Simulation summary

Crystal	Symmetry	Case	Method	Remark	Total spin moment per cell [μ_B]	Highest spin magnetic moment among all atomic sites [μ_B]
Al$_5$P$_4$As	Cm, #8	neutral aluminum vacancy (next to 1 As and 3 P), 30-atom simulation cell	DFT-PBEsol	doubtful: it relaxed to a cell whose proportions differ from the given one's by over 8%	1.109	0.161